Simulation summary

HISS run on Pb3CdSnTe5 (010) (Cm, monoclinic), 6.7 Å thick film finished: EA = 4.20 eV
MS-PBEl run on ordered PdSe0.5S1.5 (100) (P2_1, monoclinic), 5.8 Å thick film finished: EA = 4.44 eV
rev-vdW-DF2 run on MgHg2S3 (100) (Cmc2_1, orthorhombic), 18.4 Å thick film finished: EA = 4.99 eV
HSE06 run on SnGe3 (I-42d), (110) surface, 4.2 Å film, hydrogen-capped finished: EA = 2.88 eV
r2SCAN+D3(BJ) run on AsSeCl (P6_3mc, hexagonal), 2D sheet, 1-layer slab (remark: doubtful) finished: EA = 5.30 eV
HSEsol run on Ga2MnWO8 (Cmmm), (100) surface, 9.5 Å film finished: EA = 6.90 eV
HSE06 run on Fr2Se, (110) slab, ≈15 Å thick, Fr → Rb substitution at the outermost Fr sites finished: EA = 1.82 eV
HSE06 run on K2MnI5 (I4mm), (100) surface, 12.5 Å film finished: EA = 5.76 eV
HISS run on InAlSe3, neutral Se vacancy defect (Vac_Se) (next to 1 Al) in a sheet, 45 atoms per supercell (remark: doubtful) finished: EA = 4.36 eV
HISS run on HfFe4Ge6 (001) (I-42m, tetragonal), 8.6 Å thick film finished: EA = 4.68 eV
vdW-DF3-opt1 run on InSeO3F (001) (P-1, triclinic), 6.5 Å thick film finished: EA = 3.87 eV
r2SCAN run on RbSb (P212121), (100) surface, 10.8 Å film finished: EA = 2.92 eV